[hybrid DFT (HSE06)] an O vacancy with added F near the interface of monoclinic HfO2(001) on amorphous SiO2, 0.6 Å into the amorphous SiO2 from interface 1 (remark: one site in one model; this method missed its lab check): 177Hf isotropic hyperfine interaction at the main spin-bearing atom, charge state 0 = -34.3 MHz
[hybrid DFT (HSE06)] HfZrO4 (P-1), Sr_Hf, chemically ordered alloy (remark: a charge may not be stable; the host's gap may be too narrow): (2-/0) defect level above the top of the valence band = 1.27 eV, (2-/0) defect level below the bottom of the conduction band = 4.18 eV
[DFT (r2SCAN)] Si adatom on WSi2(110) (C11b, Si/W termination), bulk-terminated surface (remark: this method missed its lab check on pure metals' adatoms; this ideal face wouldn't be stable in equilibrium): migration energy along [-110] = 0.68 eV, hopping barrier across [-110] = 0.68 eV
[r2SCAN on r2SCAN+rVV10 geometries] α-cristobalite SiO2(101) with 4.9 single silanols per nm², C atom (in C8H17CoN2; bonded to 3 H and C; C-C 1.52 Å; one of 4 alike) of the adsorbed product of the step O-H* + Co(iPr-amd)2 → O-Co(iPr-amd)* + HiPr-amd (iPr-amd = N,N'-diisopropylacetamidinato), coverage 0.61 per nm² (remark: the product may have lower forms): ground-state Bader charge of C = -0.01 e, Bader charge on core-ionised C, counting the hole's positive charge = -1.10 e, gain in QTAIM electron population of the adsorbate due to the core hole (exaggerates the charge transfer) = 0.07, initial-state ΔBE(C 1s) range across like atoms (max − min) = 0.22 eV
[DFT (r2SCAN)] RhSi (Pnma), C migration by the interstitial mechanism (remark: not checked against measurements): Em along [100] (no ZPE) = 1.25 eV, migration energy Em along [100] including zero-point energy = 1.21 eV
[HSE06-D3(BJ)//r2SCAN+rVV10] clean (010)-oriented β-Ga2O3 surface, etch step *Ga + *OH + HF(g) → *Ga-F + H2O(g) (HF turning OH into H2O; once the site has reacted with 1 HF), periodic slab with a lateral area of 1.37 nm² (remark: not checked against measurements; a higher saddle may lie on the way; includes a rearrangement after desorption; the surface is metastable, as it has a lower form): overall energy barrier (largest increase from any state to a subsequent one, including desorption) = 1.67 eV
[DD-PBE0] F on O's site in amorphous In-Ga oxide (In:Ga = 2:1), at an O site originally bonded to In at 2.12 Å, In at 2.15 Å, In at 2.24 Å, In at 2.26 Å (remark: a learned potential made the glass; not checked against measurements; one site in one model; one of its charges may have a lower form; it settled at another place or with other bonds; includes a lasting rearrangement of the glass): (1-/1+) defect level below the bottom of the conduction band = -0.99 eV
[RPBE//rev-vdW-DF2] N2H4 adsorbed on the (111) surface of Ir precovered with 2.5 Me-amd per nm², 1.61 nm² cell, Me-amd: N,N'-dimethylacetamidinate (remark: the same calculation in rev-vdW-DF2 missed its lab check on clean surfaces): chemisorption or physisorption energy (negative if bound) = -0.35 eV
[DFT (r2SCAN)] amorphous phase of In-Ga-Zn-O with 3:1:1 cation stoichiometry, 12 non-hydroxyl O atoms (those within 4 Å of the defect) at interstitial H (charge -1; as a hydroxyl; nearest metals In at 2.4 Å, In at 2.7 Å, In at 2.7 Å, In at 3.0 Å and Ga at 3.2 Å) (remark: not checked against measurements; a learned potential made the glass; the structure isn't a minimum in HSE06; it may ionize in a larger cell; metals trap two of the electrons, and in HSE06 such forms are almost never as stable as charge +1; without the cell's charged background, about 0.2 eV higher per unit of positive charge): mean initial-state O 1s core-level shift (CLS) in binding energy vs. the same atoms without the defect = -0.05 eV
[optB88-vdW on rev-vdW-DF2 geometries] clean θ-TaN(0001) (Ta-terminated), ordered monolayer of the phosphonic acid C4H11O3P (R-PO(OH)2 → RPO3H* + ½ H2, R = butyl), coverage 4.48 molecules nm⁻², 1 per surface cell (remark: this kind of calculation missed its lab check; such changes were mostly too negative; noisy by about 0.05 eV; its size may be too small, as electrons may leak into the layer): work function change upon coating = -3.50 eV
[r2SCAN ΔSCF on r2SCAN+rVV10 geometries] bare (111)-oriented copper surface, surface Cu atom (bonded to 9 Cu, and to As of the adsorbate; 0.1 Å above the adsorbate-free surface's top heavy atom) beside intact adsorbed AsMe3, adsorbate coverage of 1.14 per nm² (remark: its lab check passed, but had no case like this): binding energy of the Cu 2p3/2 photoemission line (zero at the Fermi level, calibrated using one measured line) = 933.01 eV, Cu 2p3/2 core-level shift with respect to the substrate line = 0.20 eV, Cu 2p3/2 core-level shift excluding final-state screening, relative to the same line of the substrate = 0.34 eV, relaxation contribution to the Cu 2p3/2 chemical shift with respect to the substrate peak = -0.14 eV
[PBEsol ΔSCF on HSE06 geometries] (001)Ge/HfO2 structure, O atom (bonded to 3 Hf at 2.06 to 2.19 Å; 3.7 Å from the defect's centre; 1.9 Å into the amorphous HfO2 from the interface) at a Ge dangling bond (backed by three Ge) (charge 0; spin moment 1 μB; 0.4 Å into the Ge from the interface) in a stack (remark: atoms' shifts narrowly missed their lab check; one small model of the interface; the mean of any spin-split line; includes a wider rearrangement of the stack): O 1s BE shift vs. the same atom without the defect = 0.26 eV
[hybrid DFT (HSE06)] Ge4SeS3 (P-1), Te_S, chemically ordered alloy, 2i position bonded to 3 germanium atoms at 2.43 Å on average, referenced to the pure elemental phases (remark: not checked against measurements): defect formation enthalpy with the Fermi energy at midgap = 0.68 eV, thermodynamically stable charge state at EF = E_VBM + Eg/2 = 0.00 e, defect formation energy ΔHD,q (q = 0, EF = EV) = 0.68 eV
[r2SCAN+rVV10] shorted capacitor of wurtzite Al0.67Sc0.33N (0001) on Pt(111) and under Nb-ended NbN(111), 8 cation planes thick, ordered alloy with zigzag chains of the rarer cation, fcc Pt and rock-salt NbN strained to fit the film, abrupt single-domain model, at the top electrode (remark: this method missed its lab check; the top electrode is strained by up to 5.0%; a band edge is near the Fermi level in r2SCAN+rVV10, so carriers may spill into the film; includes any change in the interface's bonding): switching-induced shift of the electron injection barrier (P away from minus toward the electrode) = 0.99 eV, screening length λ_eff = 0.043 angstrom
[r2SCAN+rVV10] cation-codoped polar orthorhombic HfO2 containing Ga (9.38% of cation sites) and V (9.38% of cation sites), relaxed lattice parameters and positions (zero stress), one Hf26Ga3V3O64 SQS, no configurational averaging: average clamped static dielectric constant = 30.0, static relative permittivity εr along the long axis a at constant strain = 28.3, static dielectric constant along b at fixed strain = 29.1, static dielectric constant parallel to the polarization axis c at constant strain = 32.7
[DFT (r2SCAN)] amorphous phase of In-Ga-Zn-O with 1:4:1 cation stoichiometry, O atom (bonded to 1 In, 2 Ga and 1 Zn; 3.31 Å from the defect) at an O vacancy (charge 0; the missing O was bonded to 1 In, 1 Ga and 1 Zn; nearest metals Ga at 1.5 Å, In at 1.8 Å, Zn at 2.5 Å, Ga at 3.3 Å and Ga at 3.5 Å) (remark: not checked against measurements; a learned potential made the glass; with the core hole its sign may differ): initial-state O 1s core-level binding energy shift relative to the O average in the defect-free film = 0.65 eV, initial-state chemical shift of the O 1s XPS binding energy from the same atom's defect-free value = 0.13 eV
[harmonic transition-state theory on RPBE//rev-vdW-DF2] reaction Ti(N(CH3)2)2Cl2* + H* → Ti(N(CH3)2)2Cl* + HCl* on Si/Ti-terminated C54-TiSi2(131) (axes a < b < c) (remark: a reactant or product has no intact minimum): lg(kf/s⁻¹) at 200 °C, site-normalised, unit coverages = 2.2, lg(kf/s⁻¹) at 300 °C, site-normalised, unit coverages = 4.4, lg(kf/s⁻¹) at 400 °C, site-normalised, unit coverages = 6.0
[r2SCAN+rVV10] substrate-free HfO2 film 7 cation layers thick, cut parallel to the (112) plane of the tetragonal P42/nmc crystal, indices in the a, b, c = 3.6, 3.6, 5.2 Å setting, adsorbate-free (remark: not checked against measurements): average Bader charge on the cations of cation plane 1, counting inwards from the surface (mean of the two sides) = 2.59 e, average Bader charge on the cations of cation plane 2, counting inwards from the surface (mean of the two sides) = 2.62 e, average Bader charge on the cations of cation plane 3, counting inwards from the surface (mean of the two sides) = 2.66 e, average Bader charge on the cations of cation plane 4, counting inwards from the surface (mean of the two sides) = 2.66 e
[r2SCAN+rVV10//rev-vdW-DF2] the reaction NH2* → NH* + H* on Al/Ru-terminated RuAl(110) (remark: the same calculation in rev-vdW-DF2 missed its lab check; the slab's lower magnetic state isn't used): energy barrier for the surface reaction from the adsorbed initial state = 0.74 eV
[r2SCAN+rVV10] clean AlAs(110), neutral Cd atom on Al's site, 1.36 nm² cell (remark: this method missed its lab check): total-energy difference E_surface layer − E_6th layer = -0.76 eV, segregation energy from the sixth atomic layer to the second atomic layer, negative if favourable = -0.19 eV, subsurface segregation energy from layer 6 to layer 3, negative if favored = -0.09 eV, fourth-layer segregation energy, referenced to the sixth layer, negative if favourable = -0.01 eV
[DFT-PBEsol] single Ir adatom at a close-packed step of Al(100) (remark: the same calculation in r2SCAN+rVV10 missed its lab check on barriers; the adatom is metastable, as it's lower once it enters or rearranges the surface; it may sink or react before it hops): hopping activation energy along the base of the step = 0.928 eV
[PBEsol (partly with r2SCAN force constants) + T-matrix and Boltzmann transport] ZnTe (F-43m), H on Te's site, charge +1, H relaxed off the site, like an interstitial beside a vacancy, no free-carrier scattering, 1e20 defects/cm³ (remark: the same calculation in r2SCAN missed its lab check on dopants that give free carriers): lattice thermal conductivity at 300 K with defect scattering from the mass difference only = 16.5 W/m-K
[optB86b-vdW on r2SCAN geometries] Mo3Si (Pm-3n), vacancy-mediated migration of iridium, substitutional on the Mo site, paired with V_Mo (remark: not checked against measurements): vacancy–solute binding energy, positive for attraction = 0.84 eV
[hybrid DFT (HSE06)] hexagonal La2O3, (Sr_La + Al_La) complex, charge 0, spin 1/2, about C1 symmetry, nucleus: Sr with 6 O at 2.39 to 2.81 Å, part of the defect, 5.46 Å from the atom with the most spin (remark: a lower, rearranged state exists): ⁸⁷Sr quadrupolar coupling constant CQ = 86.7 MHz, nuclear quadrupole coupling asymmetry η = 0.20, local spin population from Voronoi analysis = 0.000 electrons